DFT results

compound & space group & functional & result \\
\hline
tetragonal LaCrAl$_5$ & P4/mmm & r2SCAN & ε$_2$^inter(0.5 eV) 24; ε$_2$^inter(0.75 eV) 26; ε$_2$^inter(1 eV) 38; ε$_2$^inter(1.25 eV) 48; ε$_2$^inter(1.5 eV) 40; ε$_2$^inter(2 eV) 28 \\
rhombohedral ZnGa$_{12}$Al$_7$ & R$\bar{3}$ & r2SCAN & ε$_2$^inter(3 eV) 6.9; ε$_2$^inter(5 eV) 1.5 \\